wet-etch step in which aqueous NH₂OH, reacting through its O, breaks the Si-O bond of Si(OSiH₃)₂(OH)-OSiH₃ (cluster model for SiO₂), 3 further explicit waters, etchant at 1 mol/L, an alternative to the lowest path found, associative path
functional: ωB97M-V/C-PCM//B3LYP-D4
remark: this method missed its lab check
effective activation Gibbs energy at 25 °C (maximum rise above the lowest preceding minimum, reactants included): 96.1 kJ/mol

bare monoclinic HfO2(-111), B atom (in B2H6; bonded to 3 H, and to O of the surface) of reacted B2H6 (rearranged), coverage 0.76 per nm²
functional: r²SCAN+rVV10
remark: other products may be lower
min. B-H bond distance: 1.19 Å
length of the longest boron–hydrogen bond: 1.44 Å
B–O bond length to the surface: 1.39 Å
height h above the top non-H atom of the adsorbate-free slab: 1.3 Å